DFT results

1. hydrogen interstitial defect in a-Ga-Zn-O, Ga/Zn = 1/2, 156-atom sample no. 6, Fermi level at the conduction band minimum, against ½H2: HISS (remark: a learned potential made the glass; not checked against measurements; includes a lasting rearrangement of the glass) formation energy of a hydroxyl with two nearby trapped electrons at the most stable site in charge state -1 -0.04 eV
2. MoH(CO)2(ads) → Mo(CO)2(ads) + H(ads) on the Mo(110) surface: optB88-vdW//rev-vdW-DF2 (remark: this method puts whole depositions too far uphill) ΔE_rxn (species adsorbed separately) 0.02 eV
3. gaseous PtI4, name: platinum tetraiodide: ωB97X-D3(BJ) zero-point energy 0.065 eV, min. harmonic vib. freq. 29 cm-1, highest harmonic vibrational frequency 232 cm-1
4. perovskite phase of SrTiO3, (111) film at +1% biaxial strain, space group P1, pseudocubic axes a ≤ b ≤ c, single domain at 0 K and fixed strain: GGA-PBEsol (remark: the same calculation in r2SCAN+rVV10 missed its lab check; functionals disagree on how polar it is; seems to include a switch that may be irreversible; the cell is polar, so this may be a frozen ferroelectric's response; r2SCAN+rVV10 missed a lab check of how strain shifts anatase's soft mode; omits the quantum motion that keeps real SrTiO3 non-polar) out-of-plane induced polarization at 1 MV/cm (softer sense) 39.76 μC/cm2, electrostatic energy density stored at 1 MV/cm in the dielectrically softer direction along the film normal 4.99 J/cm³
5. potassium–antimony neutral-atom pair in isolation, lowest electronic state found, head-on collision, by centre-of-mass energy: scalar-relativistic MP2 (remark: not checked against measurements) r_min(E = 1 eV) 2.410 Å, r_min(E = 3 eV) 2.156 Å, r_min(E = 10 eV) 1.771 Å, r_min(E = 30 eV) 1.463 Å, r_min(E = 100 eV) 1.140 Å, r_min(E = 300 eV) 0.852 Å
6. gas-phase reaction Lu(OMe)3 → LuH(OMe)2 + HCHO: ωB97M(2)//PBE0-D3(BJ) (remark: not checked against measurements; the saddle lies below the separated products) single-step barrier height in enthalpy at 298 K 163.1 kJ mol⁻¹
7. (101) surface of α-cristobalite SiO2 with 4.9 Q³ silanols/nm², band of the bend of OH bonded to Si (mixed with the Si-O stretch of OH bonded to Si; the lower in wavenumber of 2 such; 3 modes per cell) at the reacting site before the step O-H* + SiH3(NiPr2) → O-SiH3* + HNiPr2, 1.6 nm² cell: GGA-PBEsol (remark: such values missed their lab check in r2SCAN+rVV10) intensity-weighted harmonic frequency ΣI_iω_i/ΣI_i 911 cm-1
8. gas-phase abstraction Ir(MeCp)(cod) + OH → Ir(cyclo[C(CH2)CHCHCHCH])(cod) + H2O, cod: 1,5-cyclooctadiene: transition-state theory with Eckart tunneling on PBE0-D3(BJ)//ωB97X-D3(BJ) (remark: not checked against measurements; overstated, as the saddle lies below the reactants) base-10 logarithm of the limiting high-pressure rate constant k∞ in cm³ molecule⁻¹ s⁻¹ at 100 °C -10.0, base-10 logarithm of the limiting high-pressure rate constant k∞ in cm³ molecule⁻¹ s⁻¹ at 200 °C -10.7, base-10 logarithm of the limiting high-pressure rate constant k∞ in cm³ molecule⁻¹ s⁻¹ at 300 °C -11.2, base-10 logarithm of the limiting high-pressure rate constant k∞ in cm³ molecule⁻¹ s⁻¹ at 400 °C -11.5
9. wurtzite ZnO, O-site N adjacent to O-site N, charge -1, spin 1/2, about Cs symmetry, nucleus: N with 4 Zn at 1.93 to 1.96 Å, part of the defect and with the most spin, mean of 2 alike: HSE ¹⁴N A-tensor eigenvalue of smallest magnitude -0.14 MHz, nitrogen-14 hyperfine interaction tensor eigenvalue with the middle absolute value -0.23 MHz, largest-magnitude principal value of the ¹⁴N hyperfine tensor 58.2 MHz, core spin-polarisation contribution to the ¹⁴N Fermi contact term -20.3 MHz
10. HF/H3O⁺-mediated cleavage of the Zr–N bond in aqueous solution (oxidised zirconium nitride surface modelled as a Zr(OH)3-NH2 cluster), 3 further explicit waters, etchant at 1 mol/L, its parts already together, a path on which the metal first binds the new group: r2SCAN-D4/SMD//B3LYP-D4 (remark: this method missed its lab check; includes the metal's uptake of water; the metal may hold too few waters) Gibbs free energy of the reactant complex relative to the separated reactants at 25 °C -148.0 kJ mol⁻¹, Gibbs energy of activation Δ‡G for TS1 measured from the isolated reactants (formation of the Zr-F bond, 25 °C) -104.6 kJ mol⁻¹, ΔG(INT) relative to isolated reactants (bond unbroken, new metal-bound group other than H₂O, T = 25 °C) -171.6 kJ mol⁻¹, ΔG(isolated reactants → transition state 2) for cleavage of the Zr–N bond at 25 °C -132.9 kJ mol⁻¹, Gibbs free energy of the product complex relative to the separated reactants at 25 °C -183.5 kJ mol⁻¹
11. gas-phase dissociative electron attachment e⁻ + GeHMe2 → GeHMe + CH3⁻: B2GP-PLYP-D3(BJ)//ωB97X-D3(BJ) (remark: not checked against measurements) 0 K thermochemical limit for the reaction 2.17 eV
12. F⁻ attack on a GeF3-SiH3 cluster representing SiGe with Ge–Si bond rupture in aqueous medium, 3 further explicit waters, etchant at 1 mol/L, associative path: LC-ωPBE-D3(BJ)/SMD//B3LYP-D4 (remark: this method missed its lab check; the change with temperature is unreliable; ωB97M-V's barriers for Ge and SiGe are far above those from measured etch rates) log₁₀(k_TST/s⁻¹) per bond (80 °C, [etchant] = 1 M) -12.1